MgSe [P6_3/m], T = 300 K by r2SCAN+rVV10 -> upper cut-off frequency enclosing 50% of the integrated spectral thermal conductivity κ(ω) for 100 nm grains 51 cm-1, upper cut-off frequency enclosing 90% of the integrated spectral thermal conductivity κ(ω) for 100 nm grains 136 cm-1
Cd2OTe [I-42d] by r2SCAN + SOC (remark: The undoped crystal's own electrons and holes change the coefficient by 10 μV/K or more up to 10²⁰ per cm³ at 300 K, up to 10²⁰ at 600 K and up to 10²¹ at 900 K, and the second set's often at heavier doping and lower temperature too. Those values, of which some even have their sign reversed, hang on the gap, and on giving electrons and holes the same relaxation time. r2SCAN usually makes a gap too narrow. HSE06 gives these bands a gap of 0.41 eV) -> Seebeck coefficient S (undoped, DOS scattering, 300 K) -45 μV K⁻¹, Seebeck coefficient S (undoped, DOS scattering, 600 K) -35 μV K⁻¹, Seebeck coefficient S (undoped, DOS scattering, 900 K) -32 μV K⁻¹
CaFeN3 [Cmcm] by r2SCAN meta-GGA (remark: has imaginary modes; without LO-TO splitting) -> highest phonon wavenumber at q = 0 (without LO–TO splitting) 1617 cm-1
VSbO4 [I41md] by r2SCAN+U and HSE06 -> maximum e_33 over all directions 0.17 C/m², maximum longitudinal piezoelectric coefficient d_33* 0.5 pC/N, max. shear d coefficient 1.5 pC/N, absolute hydrostatic piezoelectric constant d_h 0.4 pC/N, largest longitudinal piezoelectric voltage constant 4.8 mV m/N, largest electromechanical coupling k_t² 0.1 %
IrSiS [P2_1] by r2SCAN meta-GGA -> powder d_eff 57.1 pm/V, maximum second-order NLO coefficient d for co-polarized fundamental and SH waves 127 pm/V, Miller δ 0.026 pm/V
WMo2S6 [P3m1] by HSE06 + SOC -> undoped conductivity σ along lattice vector a divided by scattering time τ at 900 K 0.0015 ×10¹⁸ per Ω m s
IO2F [P2_12_12_1] by r2SCAN+rVV10 and r2SCAN (remark: signs depend on the cell's orientation) -> piezo constant e14 0.66 C/m², piezo constant e25 0.87 C/m², piezo constant e36 1.00 C/m²
LaFeGe2O7 [P21/c] by r2SCAN+U -> volume 13.0 Å³/atom
LiScGe2O6 [P2_1/c] by r2SCAN meta-GGA -> ω_LO,max 945 cm-1
CuFeV4O12 [C2] by HSE06 hybrid DFT -> electronic dielectric constant 5.37, refraction index 2.32, optical anisotropy Δn 0.152, sub-bandgap reflectance 0.158, electronic polarisability 33.8 Å³ per formula unit
Ba3MgGeN4 [Pnna] by r2SCAN meta-GGA -> electronic dielectric constant 6.10, ε_ionic 16.2, refraction index 2.47, optical anisotropy Δn 0.048, sub-bandgap reflectance 0.179, electronic polarisability 25.0 Å³ per formula unit
TlTmSe2 [R-3m] by r2SCAN and r2SCAN+rVV10 -> static dielectric constant κ 21.0
TbIrSi3 [I4mm] by r2SCAN + SOC (remark: The undoped crystal's own electrons and holes change the coefficient by 10 μV/K or more up to 10²¹ per cm³ at 300 K, up to 10²¹ at 600 K and up to 10²¹ at 900 K, and the second set's often at heavier doping and lower temperature too. Those values hang on the overlap, and on giving electrons and holes the same relaxation time. In the DFT code and without spin-orbit coupling, HSE06 gives these bands no gap) -> thermopower S (undoped, T = 300 K) 2 μV K⁻¹, thermopower S (undoped, T = 600 K) 4 μV K⁻¹, thermopower S (undoped, T = 900 K) 5 μV K⁻¹
MnAsS4 [C2/m] by r2SCAN+rVV10 -> maximum phonon frequency 388 cm-1, first moment of the normalized phonon density of states 234 cm-1, Θ_D from the first moment of the phonon DOS 450 K, max. phononic bandgap width 0 cm-1, zero-point energy 43.6 meV atom⁻¹, specific heat capacity at constant volume c_V (T = 298 K) 0.517 J/g·K
Ca2BiF [P21/c] by r2SCAN+rVV10 -> root mean square displacement (RMSD) of F along the crystallographic a axis at 298 K 0.104 Å, rms displacement u_rms of F along [010] at T = 298 K 0.101 Å, F c-axis RMS displacement at 298 K 0.106 Å
ordered Rb0.5Li0.5Br [Cmcm], holes by HSE06 + SOC -> peak thermoelectric power factor per relaxation time at 300 K 19 ×10¹⁰ W/(m K² s), peak thermoelectric power factor per relaxation time at 600 K 30 ×10¹⁰ W/(m K² s), peak thermoelectric power factor per relaxation time at 900 K 34 ×10¹⁰ W/(m K² s)